First-principles data

## amorphous In-Zn oxide (In:Zn = 1:2), O atom (bonded to 4 Zn; 2.72 Å from the defect) at interstitial H (charge -1; as H on metal; nearest metals Zn at 1.7 Å, Zn at 1.7 Å, Zn at 1.8 Å, Zn at 2.8 Å and In at 3.2 Å)
LAK on r2SCAN geometries results
remark: such values missed their lab check; a learned potential made the glass; it may ionize in a larger cell; usually not the lowest form at this charge
oxygen-17 quadrupolar coupling C_Q: 1.84 MHz